Computed values

- K₃Cl₂Br (P-3m1), biaxially strained by -1% in the (0001) plane: PBE volume 29.6 Å³ per atom